K2Li4LaAcAs4 [#12], -0.5% biaxial strain in the (001) plane; r2SCAN; frequency of the lowest Γ-point optical mode (negative values denote imaginary frequencies) 69.27 cm⁻¹